At the rev-vdW-DF2 level, HCOOH* → COOH* + H* on Ru(0001) at a MeCp precoverage of 1.9 nm⁻² (slab area 1.59 × 10⁻¹⁴ cm² per cell) shows a length of the breaking C-H bond in the transition state of 1.38 Å, a magnitude of the imaginary vibrational wavenumber at the saddle point, slab kept rigid of 448 1/cm, a total net Bader charge of the adsorbed species in the TS geometry of -0.64 e and a zero-point energy contribution to the forward activation barrier of -0.12 eV.